1. In3GaP3Sb in Pm: r²SCAN E_f -0.3 eV atom⁻¹
2. RuSbAs in P21/c, no. 14: r²SCAN E_f -0.3 eV atom⁻¹
3. Hg3ZnSe2Te2 in Pmm2, no. 25: r²SCAN E_f -0.3 eV atom⁻¹
4. InGa5BAs7 in R3m, no. 160: r²SCAN E_f -0.3 eV atom⁻¹
5. MgHg2BeTe4 in P-4m2, no. 115: r²SCAN E_f -0.4 eV atom⁻¹
6. MoCu2 in I4/mmm: RPA@r2SCAN E_f 0.2 eV atom⁻¹
7. LaCo2Ga2 in I4/mmm, no. 139: r²SCAN E_f -0.3 eV atom⁻¹
8. NaSr2InBr6 in R3, no. 146: GAM (remark: doubtful: it includes the strain energy of another functional's geometry) E_f -1.7 eV atom⁻¹